[DFT-PBEsol] Sr4PdZn3 (Pmm2): density of states within about 0.4 eV of the Fermi level = 0.685 states/eV per atom
[DFT-PBEsol] tetragonal Nb3Cu2 (I4/mmm), W_Nb (next to 2 Cu and 12 Nb), 1 in 15: density of states within about 0.4 eV of the Fermi level = 0.590 states/eV per atom
[DFT-PBEsol] rhombohedral Ta12V (R-3m): density of states within about 0.4 eV of the Fermi level = 0.883 states/eV per atom
[DFT-PBEsol] PdAu3Cu2Sn8 (Pm): density of states within about 0.4 eV of the Fermi level = 0.376 states/eV per atom, energy of mixing from Pd2CuSn4 and Au2CuSn4 in the R-3m structure = -2.228 meV/atom
[PBEsol+SOC] tetragonal ZrIr5P (P4/mmm), Na_Zr, 1 in 4: density of states within about 0.4 eV of the Fermi level = 0.727 states/eV per atom
[DFT-HSE06] tetragonal BaNb4O6 (P4/mmm), B_O (6-fold site), 1 in 24: density of states within about 0.4 eV of the Fermi level = 0.169 states/eV per atom
[rMS-RPBEl] cubic V6GeAs (Pm-3): density of states within about 0.4 eV of the Fermi level = 1.047 states/eV per atom
[DFT-r2SCAN] trigonal Ni2In3 (P-3m1), Na_Ni, 1 in 12: density of states within about 0.4 eV of the Fermi level = 0.336 states/eV per atom